Computed values

| compound | theory | remark | refractive index at a wavelength of 633 nm |
|---|---|---|---|
| non-crystalline ZnO-GeO₂-In₂O₃ (molar ratio 66:30.9:3.1) | r²SCAN with HSE06's shift | a learned potential made the glass | 1.962 |
| non-crystalline ZnO-In₂O₃-MgO (molar ratio 77.8:11.1:11.1) | r²SCAN with HSE06's shift | a learned potential made the glass | 2.091 |
| amorphous Si50N31C10H9 at 2.604 g/cm³ | r²SCAN with HSE06's shift | a learned potential made the glass; this method failed a lab check: refractive index | 2.791 |
| non-crystalline Si₀.₃N₀.₂₂H₀.₄₈ (ρ = 2.353 g/cm³) | r²SCAN with HSE06's shift | a learned potential made the glass; this method failed a lab check: refractive index | 2.124 |
| non-crystalline ZnO-In₂O₃-SiO₂ (molar ratio 84.7:5.8:9.5) | r²SCAN with HSE06's shift | a learned potential made the glass | 2.002 |
| non-crystalline Si₀.₁₅B₀.₂₂N₀.₃₁H₀.₃₂ (ρ = 2.492 g/cm³) | r²SCAN with HSE06's shift | a learned potential made the glass; this method failed a lab check: refractive index | 2.177 |
| amorphous Zn66In34 oxide | r²SCAN with HSE06's shift | a learned potential made the glass | 2.172 |
| amorphous B38N38H24 at 3.210 g/cm³ | r²SCAN with HSE06's shift | a learned potential made the glass; this method failed a lab check: refractive index | 2.195 |
| non-crystalline ZnO-GeO₂-Al₂O₃ (molar ratio 64.5:28:7.5) | r²SCAN with HSE06's shift | a learned potential made the glass | 1.871 |
| amorphous Bi50Ta50 oxide | r²SCAN with HSE06's shift | a learned potential made the glass | 2.242 |
| amorphous In90Zn10 oxide | r²SCAN with HSE06's shift | a learned potential made the glass | 2.132 |
| non-crystalline H₄₀N₂₀O₁₀Si₃₀ (ρ = 2.362 g/cm³) | r²SCAN with HSE06's shift | a learned potential made the glass; this method failed a lab check: refractive index | 1.940 |
| amorphous Zn74Ge20In6 oxide | r²SCAN with HSE06's shift | a learned potential made the glass | 1.966 |
| non-crystalline ZnO-GeO₂-SiO₂ (molar ratio 50:30:20) | r²SCAN with HSE06's shift | a learned potential made the glass | 1.760 |
| non-crystalline B₂O₃-La₂O₃-SiO₂ (molar ratio 52.3:34.6:13.1) | r²SCAN with HSE06's shift | a learned potential made the glass | 1.750 |
| non-crystalline Si₀.₃₁C₀.₃₇H₀.₃₂ (ρ = 2.100 g/cm³) | r²SCAN with HSE06's shift | a learned potential made the glass; this method failed a lab check: refractive index | 2.162 |
| non-crystalline In₂O₃-doped SnO₂ (16.3 mol% In₂O₃) | r²SCAN with HSE06's shift | a learned potential made the glass | 2.103 |
| non-crystalline SnO₂-In₂O₃-ZnO-SiO₂ (molar ratio 73:5.8:11.6:9.5) | r²SCAN with HSE06's shift | a learned potential made the glass | 2.033 |
| non-crystalline B₀.₂₅C₀.₁₂N₀.₂₁H₀.₄₂ (ρ = 1.959 g/cm³) | r²SCAN with HSE06's shift | a learned potential made the glass; this method failed a lab check: refractive index | 1.983 |
| non-crystalline ZnO-GeO₂-Al₂O₃ (molar ratio 68.7:28.7:2.6) | r²SCAN with HSE06's shift | a learned potential made the glass | 1.909 |
| non-crystalline B₄₂C₄₈Si₁₀ (ρ = 2.847 g/cm³) | r²SCAN with HSE06's shift | a learned potential made the glass; this method failed a lab check: refractive index | 3.083 |
| non-crystalline N₄₂Si₅₈ (ρ = 2.828 g/cm³) | r²SCAN with HSE06's shift | a learned potential made the glass; this method failed a lab check: refractive index | 2.982 |
| non-crystalline B₃₀C₄₀N₃₀ (ρ = 3.336 g/cm³) | r²SCAN with HSE06's shift | a learned potential made the glass; this method failed a lab check: refractive index | 2.435 |
| amorphous Zn80Ga20 oxide | r²SCAN with HSE06's shift | a learned potential made the glass | 2.019 |